Task: estimate the DFT-HSE06 result for beryllium diphosphide (P4<sub>1</sub>2<sub>1</sub>2).
Answer: a-axis length 4.781 angstrom, c-axis lattice parameter 17.09 angstrom, ρ 2.412 g/cm³, average nearest-neighbour interatomic distance 2.152 angstrom and separation of the closest pair of atoms 2.152 angstrom
Measurements on BeP2 (phase not stated) find a density of 2.49 g/cm³.

Task: estimate the DFT-PBEsol result for a Bi substitutional on Ge (Bi<sub>Ge</sub>) (site 4 of 5) in SnGe<sub>5</sub>SeTe<sub>5</sub> (P1) (1 in every 10 substituted).
Answer: a-axis length 4.177 angstrom, cell parameter along the b axis 7.267 angstrom, c-axis lattice parameter 11.44 angstrom, average bond length at the dopant site (6 nearest neighbors) 3.126 angstrom and ΔV<sub>atom</sub>/V<sub>atom</sub> 1.720 %

Task: estimate the DFT-HSE06 result for ordered K<sub>0.5</sub>Na<sub>0.5</sub>GeAs (P3m1).
Answer: a-axis length 3.823 angstrom, c-axis lattice parameter 12.04 angstrom, ρ 3.892 g/cm³, average nearest-neighbour interatomic distance 2.750 angstrom and separation of the closest pair of atoms 2.518 angstrom

Q: What does DFT-r2SCAN give for a Ni substitutional on Ag (Ni<sub>Ag</sub>) in Cu<sub>2</sub>AgPt (P4/mmm) (1 in every 8 substituted)?
A: The a-axis length is 2.791 angstrom, the c-axis lattice parameter is 7.017 angstrom, the average bond length at the dopant site (12 nearest neighbors) is 2.653 angstrom and the ΔV<sub>atom</sub>/V<sub>atom</sub> is -1.414 %.

Q: What does DFT-r2SCAN give for Si substituting for As (12-fold site) in Ca2Mg5As3N2 (I4/mmm) (1 in 12)?
A: The a-axis length is 4.222 angstrom, the c-axis lattice parameter is 23.62 angstrom, the average bond length at the dopant site (12 nearest neighbors) is 3.070 angstrom and the ΔV<sub>atom</sub>/V<sub>atom</sub> is 0.229 %.

Task: estimate the DFT-r2SCAN result for Te substituting for Sb in SrCu2SnSb2 (P-3m1) (1 in 8).
Answer: a-axis length 4.457 angstrom, c-axis lattice parameter 8.719 angstrom, average bond length at the dopant site (3 nearest neighbors) 2.622 angstrom and ΔV<sub>atom</sub>/V<sub>atom</sub> 0.729 %

Task: estimate the DFT-r2SCAN result for SnIrRuTi (I-4m2).
Answer: a-axis length 4.230 angstrom and c-axis lattice parameter 6.964 angstrom

Q: What does DFT-r2SCAN give for Hf3Ta4C7 (P-1)?
A: The a-axis length is 3.201 angstrom, the cell parameter along the b axis is 5.555 angstrom and the c-axis lattice parameter is 9.605 angstrom.

Task: estimate the DFT-r2SCAN result for Cr3Si-type PtTi<sub>3</sub>.
Answer: a-axis length 5.023 angstrom
In experiments on it, a = 5.031 Å (A15).

Q: What does DFT-r2SCAN give for a Pb substitutional on Al (Pb<sub>Al</sub>) in Al<sub>2</sub>Pt<sub>7</sub>CaSr<sub>2</sub> (R-3m) (dopant: Pb, 25%)?
A: The a-axis length is 5.622 angstrom, the c-axis lattice parameter is 25.57 angstrom, the average bond length at the dopant site (6 nearest neighbors) is 2.679 angstrom and the ΔV<sub>atom</sub>/V<sub>atom</sub> is 2.754 %.

Task: estimate the DFT-r2SCAN result for Te substituting for I in KICl2 (R-3m) (1 in 7).
Answer: a-axis length 4.951 angstrom, c-axis lattice parameter 23.49 angstrom, average bond length at the dopant site (2 nearest neighbors) 2.600 angstrom and ΔV<sub>atom</sub>/V<sub>atom</sub> -0.623 %

Task: estimate the DFT-r2SCAN result for RuCrMo<sub>2</sub>N<sub>4</sub> (P-3m1).
Answer: a-axis length 2.835 angstrom and c-axis lattice parameter 10.92 angstrom

Q: What does DFT-r2SCAN give for Hf2Zn3Ga (Fmmm)?
A: The a-axis length is 6.323 angstrom, the cell parameter along the b axis is 8.512 angstrom and the c-axis lattice parameter is 14.74 angstrom.

Q: What does DFT-PBEsol give for a Si substitutional on Al (Si<sub>Al</sub>) in Al<sub>4</sub>Fe<sub>7</sub>Ge<sub>6</sub> (Im-3m) (1 in every 8 substituted)?
A: The a-axis length is 7.615 angstrom, the average bond length at the dopant site (12 nearest neighbors) is 2.683 angstrom and the ΔV<sub>atom</sub>/V<sub>atom</sub> is -0.444 %.

Q: What does DFT-r2SCAN give for Mg3GeSi4N8 (C2)?
A: The a-axis length is 6.620 angstrom, the cell parameter along the b axis is 7.914 angstrom and the c-axis lattice parameter is 6.693 angstrom.

Q: What does DFT-r2SCAN give for Sc4GeCBi (P21/m)?
A: The a-axis length is 6.248 angstrom, the cell parameter along the b axis is 6.262 angstrom and the c-axis lattice parameter is 7.942 angstrom.